Calculated properties

Task: estimate the r2SCAN result for a (111)-oriented surface of alpha′-Ag3In.
Answer: surface formation energy 0.74 J m⁻²

Q: What does r2SCAN give for a (211)-oriented surface of PrRh2Zn4 [#136]?
A: The surface formation energy is 1.25 J m⁻².